DFT results

formula; case; theory; remark; stable charge with the Fermi level at the VBM of Si0.5Ge0.5 [e]; stable charge with the Fermi level at the CBM of Si0.5Ge0.5 [e]
interstitial H near the interface of SiO2 on Si0.5Ge0.5(001) strained to Si; 4.0 Å into the Si0.5Ge0.5 from interface 2, 2 Si neighbours at charge +1, 1 Si at charge -1; HISS; "one site in one model; shallow levels aren't counted; its depth differs with its charge"; 1; -1